r2SCAN run on zinc-blende ZnS in F-43m, -1.2% biaxial strain in the (001) plane finished: hole effective mass (harmonic mean over directions) = 0.395 m_e [experiment: unstrained ZnS (zincblende, F-43m): hole mass 0.59 m_e (300 K)]